First-principles data

At the r2SCAN+rVV10 level, Ca2Ga2SeS4 (space group P-3m1) shows a formation energy of -1.44 eV/atom.

According to r2SCAN+rVV10, AgCuSnTe3 (space group P21/m) has a formation energy of -0.08 eV/atom.

According to r²SCAN, Li2Mg2Si5O13 (space group P-1) has a formation energy of -2.94 eV/atom.

At the HSE level, cadmium pyrophosphate (Cd2P2O7) (space group P-1) shows a formation energy of -2.02 eV/atom.

According to r²SCAN, Mo2CrB2 (space group P4/mbm) has a formation energy of -0.43 eV/atom.

According to r²SCAN, La3BiO2 (space group I4/mmm) has a formation energy of -2.42 eV/atom.

At the r²SCAN level, FeB-type titanium monoboride shows a formation energy of -0.90 eV/atom. In the lab, it shows a formation enthalpy of -160.2 kJ/mol (orthorhombic, 298 K).

At the r²SCAN level, Cu3AsSe3S (space group Cm) shows a formation energy of -0.21 eV/atom.

At the r²SCAN level, SrCoGa4 (space group Pmma) shows a formation energy of -0.35 eV/atom.

According to HSE, calcite-type aluminum orthoborate has a formation energy of -2.83 eV/atom.

According to r²SCAN, Au2Cd3 (space group I4/mmm) has a formation energy of -0.17 eV/atom.

At the r²SCAN level, Mn2SiS4 olivine shows a formation energy of -0.98 eV/atom.